First-principles data

When HfCoNiSi3 [No. 160] is calculated with PET-OMat-S (machine-learned potential), the elastic stiffness constant C44 is 45.48 GPa, the Hill-averaged Poisson ratio is 0.337, the isotropic aggregate VP is 5.547 km/s, the S-wave velocity of the polycrystalline material is 2.753 km/s and the Debye characteristic temperature from elastic data is 376.3 K. When CoAlF6 [No. 148] is calculated with PET-OMat-S (machine-learned potential), the elastic stiffness constant C44 is 52.02 GPa, the Hill-averaged Poisson ratio is 0.085, the isotropic aggregate VP is 4.990 km/s, the S-wave velocity of the polycrystalline material is 3.360 km/s and the Debye characteristic temperature from elastic data is 477.9 K.